First-principles data

| crystal | symmetry | system | method | remark | result |
|---|---|---|---|---|---|
| 7.8 HF nm⁻² on initially bare Si(111) with the (2×2) adatom–rest-atom reconstruction | - | 1.53 nm² supercell | r2SCAN+rVV10 | a rebuilt layer, which a real surface needn't reach | back-bond scission count per cell 12 |
| an intermediate of the gas-phase oxidative addition TaHCp2 + N2H4 → TaH(NH2)2Cp2 | - | triplet, with both the old and the new bonds | ωB97X-D3(BJ) | - | relative entropy at 298 K and 1 bar (vs. separated reactants) -160.8 J/(mol K); Hirshfeld fragment charge (first reactant) -0.33 e; spin density summed over the first reactant's atoms 1.95 |
| aluminum arsenide (AlAs) | F4̄3m | uniaxial tension along [100] superimposed on a constant hydrostatic pressure of 4 GPa, other stress components relaxed, stress and strain relative to the hydrostatic state | RPBE | - | true axial stress σ_t under 15% tensile strain 13.7 GPa; true axial stress σ_t under 17.5% tensile strain 16.2 GPa; true axial stress σ_t under 20% tensile strain 18.5 GPa; true axial stress σ_t under 22.5% tensile strain 20.6 GPa; true axial stress σ_t under 25% tensile strain 22.3 GPa |
| HfSiO₄ with an amorphous structure | - | reaction Si-O + HBr → Si-Br + H-O of one molecule with one Si-O bond, at one 1.61 Å bond between the attacked Si (bonded to 4 O) and the leaving O (bonded to 1 Si and 1 Hf, bond angle 109°), selected for its low transition state | r2SCAN on r2SCAN+rVV10 geometries | the same calculation in r2SCAN+rVV10 missed its lab check on reaction energies; a learned potential made the glass; other bonds change too; the search is unsure in glasses with a metal; the attacked bond doesn't fully break | energy of the product minus that of the free molecule plus the empty glass 0.52 eV |
| single H trapped at an O vacancy in amorphous In–Hf–O with an In:Hf cation ratio of 5:1 | - | averaged over sites | r2SCAN | a learned potential made the glass; not checked against measurements; in r2SCAN it would probably ionise first at some sites | easiest single-hop barrier for conversion of metal-bound hydrogen to hydroxyl, charge state +1 1.22 eV; minimum one-step diffusion barrier for H hopping between metal neighbors in the +1 charge state 1.18 eV |
| non-crystalline Ga-Zn oxide of metal composition Ga:Zn = 5:1 | - | H atom (neighbours Ga at 1.66 Å (which has 4 O), Ga at 1.87 Å (4 O); nearest O at 2.24 and 2.35 Å) at interstitial H (charge -1; as H on metal; nearest metals Ga at 1.7 Å, Ga at 1.9 Å, Ga at 2.7 Å, Ga at 3.3 Å and Ga at 3.4 Å) | r2SCAN | such values missed their lab check, which had only other elements; a learned potential made the glass; usually not the lowest form at this charge | electric quadrupole coupling constant C_Q of the ²H nucleus 0.048 MHz; EFG asymmetry parameter η 0.63 |
| wz-Al₀.₇₅Sc₀.₂₅N with Zr and compensating vacancies on 6.25% and 2.08% of the cation lattice sites, respectively | - | (0001) thin film, +1% epitaxial strain, one Al₃₂Sc₁₂Zr₃N₄₈ SQS supercell, lowest unconstrained path found for ferroelectric switching of 48 f.u. | r2SCAN | not checked against measurements | polarisation switching barrier 46.1 meV per formula unit |
| scission of surface-bound CH₂NH into surface-bound CH₂ and NH on the Co/Si termination of CoSi₂(110) | - | - | optB88-vdW//rev-vdW-DF2 | not checked against measurements | reaction energy for separately adsorbed reactants and products -0.74 eV |
| protolytic cleavage of a ligand from SnCl₄ by (CH₃)₃CNH₂ yielding Sn((CH₃)₃CNH)Cl₃ and HCl in the gas phase | - | - | transition-state theory with Eckart tunneling on ωB97M-V//ωB97X-D3(BJ) | this method missed its lab check on rates | log10 k_HPL at 100 °C (k in cm³/molecule/s) -20.3; log10 k_HPL at 200 °C (k in cm³/molecule/s) -19.2; log10 k_HPL at 300 °C (k in cm³/molecule/s) -18.4; log10 k_HPL at 400 °C (k in cm³/molecule/s) -17.9 |
| antiparallel-stacked heterobilayer of MgBr₂ atop GaSe with the stacking sequence AbbA AcB | - | anion positions in capital letters, lowest plane first, strained to remove the lattice mismatch | optB86b-vdW | not checked against measurements; sensitive to the choice of valence shells | relative energy ΔE referenced to AbbA BaC stacking 58.11 meV per unit cell; spacing of the atomic planes bounding the van der Waals gap 3.851 Å |
| AlIr | Pm3̄m | iron diffusing by the vacancy mechanism, substitutional on the Ir site, paired with V_Ir | PBEsol on r2SCAN geometries | - | μ(Fe) at the transition state 0 μB |
| amorphous In-Ga-Zn-O (In:Ga:Zn = 3:2:1) | - | O atom (of a hydroxyl; neighbours In at 2.21 Å (which has 6 O), In at 2.22 Å (5 O), In at 2.55 Å (4 O); H at 0.969 Å; 0.97 Å from the defect) at interstitial H (charge -1; as a hydroxyl; nearest metals In at 2.6 Å, Ga at 2.6 Å, In at 2.6 Å, In at 2.6 Å and Ga at 2.9 Å) | LAK on r2SCAN geometries | such values missed their lab check; a learned potential made the glass; it may ionize in a larger cell; metals trap two of the electrons, and in HSE06 such forms are almost never as stable as charge +1 | oxygen-17 quadrupolar coupling C_Q -7.08 MHz; EFG asymmetry parameter η 0.11 |
| (010)-oriented β-Ga₂O₃ with a hydroxylated surface (terminal OH: 5.8 × 10¹⁴ cm⁻², bridging OH: 5.8 × 10¹⁴ cm⁻²) | - | Ga atom (in C2H6GaO; bonded to O and C, and to 2 O of the surface) of the adsorbed product of the step O-GaEt2* + H2O → O-GaEt(OH)* + C2H6 (earlier: GaEt3 binds at O-H and loses Et as C2H6), at a coverage of 0.73/nm² | PBEsol ΔSCF on r2SCAN+rVV10 geometries | its lab check passed, but had no case like this; the product may have lower forms | Ga 2p3/2 binding energy shift relative to the substrate peak 0.40 eV |
| amorphous In-Ga-Zn-O (In:Ga:Zn = 1:4:1) | - | Zn atom (neighbours O at 1.88, 1.89, 2.06 and 2.49 Å; nearest metal Ga at 2.92 Å; 2.95 Å from the defect) at interstitial H (charge +1; as a hydroxyl; nearest metals Ga at 2.3 Å, Ga at 2.6 Å, In at 2.7 Å, Zn at 3.0 Å and Ga at 3.2 Å) | HSE06 on r2SCAN geometries | such values missed their lab check; a learned potential made the glass; the sign means little, as η is near 1 | ⁶⁷Zn quadrupole coupling constant (C_Q) -44.6 MHz; EFG asymmetry parameter η 1 |
| adsorbed Cl atom on the Si-terminated Mo₃Si(110) surface precovered with 8.9 O atoms/nm² | - | supercell area of 1.35 nm² | r2SCAN+rVV10//rev-vdW-DF2 | the same calculation in rev-vdW-DF2 missed its lab check on clean surfaces; the surface itself rearranges; the layer has a lower arrangement that the search missed | adsorption energy (negative values indicate binding) -3.62 eV |
| near-interface Si dangling bond (back-bonds: 2 Si, 1 O) + H, Al₂O₃/SiO₂/Si(001) | - | interface 1 (SiO₂ on the upper Si(001) face), 0.6 Å into the Si | r2SCAN | one site in one model; this method missed its lab check | r(Si-H) at charge 0 1.485 Å; harmonic Si-H stretching-mode wavenumber (q = 0) 2201 1/cm; anharmonic Si-H stretch vibration wavenumber, q = 0 2133 1/cm; harmonic ω(Si-D) at charge state 0 1583 1/cm; anharmonically corrected Si-D stretch wavenumber for charge state 0 1548 1/cm |
| non-crystalline In-Zn oxide of metal composition In:Zn = 1:1 | - | O atom (of a hydroxyl; neighbours In at 2.08 Å (which has 5 O), In at 2.32 Å (6 O), In at 2.39 Å (6 O); H at 1.013 Å; 1.01 Å from the defect) at interstitial H (charge +1; as a hydroxyl; nearest metals Zn at 2.5 Å, In at 2.6 Å, In at 2.6 Å, In at 2.7 Å and In at 3.1 Å), broadened by 1 eV, energy scale aligned to the experimental peak of ZnO | r2SCAN with a full core hole | not checked against measurements; a learned potential made the glass; includes a lasting rearrangement of the glass | X-ray absorption cross-section σ at O K-edge peak 1 of 3 0.82 Mb; O K-edge absorption cross section at the 2nd of 3 peaks 1.15 Mb; σ_peak (O K-edge XAS, peak 3 of 3) 0.90 Mb |
| Al on Si's site with added H near the interface of nitrided SiO2 on the polar faces of 4H-SiC | - | 4H-SiC (0001) Si-face/SiO₂ after nitridation, interface 1, 5.8 Å into the 4H-SiC | HSE06 | one site in one model; this method missed its lab check | +1/0 CTL referenced to the 4H-SiC VBM 0.10 eV; 0/-2 CTL referenced to the 4H-SiC VBM 2.66 eV |
| ordered Ga₀.₅Al₀.₅Sb | P4̄m2 | phosphorus interstitial, alloy with ordered site occupancies, growth conditions best suited to forming the defect, μ_P − μ_P(elemental) = -0.98 eV | r2SCAN+rVV10 with HSE06 band edges | a lower state may be missing; not checked against measurements | defect formation energy ΔH_D,q (q = +1, E_F = E_V) 2.93 eV; defect formation energy ΔH_D,q (q = 0, E_F = E_V) 3.33 eV; defect formation energy ΔH_D,q (q = -1, E_F = E_V) 3.84 eV; defect formation energy at mid-gap 3.30 eV |
| low-cristobalite SiO₂(101) carrying 4.9 single (Q³) SiOH groups per 100 Å² | - | reaction O-TiBr3* + H2O → O-TiBr2(OH)* + HBr (co-reactant's ligand exchange; following O-H* + TiBr4 → O-TiBr3* + HBr; the grafted Ti is bonded to one O of the surface), cell area 1.63 nm² | r2SCAN+rVV10 | - | saddle-point distance R(Ti···O) of the bond formed in the reaction 1.84 Å; saddle-point distance R(H···O) of the bond formed in the reaction 1.03 Å; saddle-point distance R(H···Br) of the bond formed in the reaction 1.70 Å; transition-state O-H bond length, shorter of the two bonds broken 1.19 Å; interatomic O-H distance at the TS for the longer of two bonds that break 1.50 Å; TS bond length of the scissile Ti-Br bond 3.61 Å |
| reaction N2H4* → 2 NH2* on Ru(0001) precovered with 1.3 dmpd per nm² | - | 1.59 nm² cell, dmpd: 2,4-dimethylpentadienyl | harmonic transition-state theory on optB88-vdW//rev-vdW-DF2 | the same calculation in rev-vdW-DF2 missed its lab check on clean surfaces' barriers | log10 of the forward rate constant in s⁻¹ at 200 °C 11.5; log10 of the forward rate constant in s⁻¹ at 300 °C 11.9; log10 of the forward rate constant in s⁻¹ at 400 °C 12.1; log₁₀(k_−1/s⁻¹), reverse step, per site with θ = 1 for each reacting adsorbate, T = 300 °C -4.0 |
| the reaction HCOOH* → HCOO* + H* on Mo(321) precovered with 1.8 acac per nm² | - | 1.67 nm² cell, acac: acetylacetonate | rev-vdW-DF2 | not checked against measurements; the layer has a lower arrangement that the search missed | reaction energy for separately adsorbed reactants and products -1.63 eV |
| non-crystalline In-Ga oxide of metal composition In:Ga = 1:2 | - | Ga atom (neighbours O at 1.83, 1.98, 2.10 and 2.21 Å; H at 1.56 Å; nearest metal Ga at 2.95 Å; 1.56 Å from the defect) at an O vacancy holding two H (charge 0; as two H on metals; the missing O was bonded to 3 Ga; nearest metals Ga at 1.9 Å, Ga at 2.3 Å, Ga at 2.4 Å, Ga at 2.9 Å and Ga at 3.0 Å) | r2SCAN ΔSCF | not checked against measurements; a learned potential made the glass | XPS chemical shift ΔE_b of the Ga 2p level relative to its mean in the defect-free film -0.21 eV |
| amorphous In-Ga-Zn-O (In:Ga:Zn = 4:1:1) | - | O atom (bonded to 3 In and 1 Zn; 2.61 Å from the defect) at an O vacancy holding one H (charge +1; as H on metal; the missing O was bonded to 3 In; nearest metals In at 2.1 Å, In at 2.3 Å, In at 2.5 Å, In at 3.1 Å and In at 3.2 Å) | r2SCAN | not checked against measurements; a learned potential made the glass; without the cell's charged background, about 0.2 eV higher per unit of positive charge; with the core hole its sign may differ | initial-state O 1s binding energy relative to the average for oxygen in the defect-free film 0.38 eV; O 1s binding energy shift in the initial-state approximation, relative to the same atom without the defect 0.16 eV |